CH on O-precovered Rh(111) (11.9 O/nm²), periodic surface cell of 1.01 square nanometres
functional: rev-vdW-DF2
nearest surface Rh distance from adsorbate C: 1.95 angstrom
C–H bond distance in the adsorbate: 1.10 angstrom